Simulation summary

| Formula | Symmetry | Theory | Unit-cell parameter a [Å] | Lattice parameter b [Å] | c-axis length [Å] | ρ [g/cm^3] | Average distance from each atom to its closest neighbor [Å] | Shortest Pb–neighbor distance in the first coordination shell [Å] |
|---|---|---|---|---|---|---|---|---|
| Ba₂PbF₆ | Immm | hybrid DFT (HSE06) | 4.337 | 6.121 | 12.96 | 5.752 | 2.613 | 2.588 |